First-principles data

Calculations on Au3Sn in P-6m2 with LDA yield a unit-cell parameter a of 3.007 Å, a lattice constant c of 9.459 Å, a density of 15.91 g/cm³, a nearest-neighbor distance averaged over all atoms of 2.896 Å, a shortest center-to-vertex distance in the Sn coordination polyhedron of 3.007 Å and a maximum first-shell Sn–neighbour separation r_max of 3.009 Å.